DFT results

| Formula | Space group | Theory | Static k value |
|---|---|---|---|
| Mo2MgLa4O12 | P-1 | r2SCAN+U and HSE06 | 26 |